Q: What does DFT-PBEsol give for Sc₆Ru₃Pt₂ (Immm)?
A: The density of states within about 0.4 eV of the Fermi level is 0.490 states/eV per atom.

Q: What does DFT-r2SCAN give for PtSTe (F-43m)?
A: The volume is 25.2 Å³/atom.